When one Cl atom replacing one O atom in amorphous In-Ga-Zn oxide (In:Ga:Zn atomic ratio 1:3:2) (at an O site originally bonded to Ga at 1.85 Å, In at 2.09 Å, In at 2.09 Å) is calculated with HISS (remark: a learned potential made the glass; not checked against measurements; one site in one model), the energy of reaction of ½Cl2 with the oxygen vacancy of charge 0 to give a filled site of charge +1 (Fermi level at the bottom of the conduction band, negative if energetically favourable) is -0.91 eV.